At the DFT (r2SCAN) level, monoclinic SnPbSi₂O₈ (P2/m, no. 10) shows an atomic volume of 10.3 Å³ per atom.